At the PBE level, a (010) slab of orthorhombic B$_{4}$Fe (7.9 Å slab) (remark: doubtful) shows a work function φ of 5.78 eV.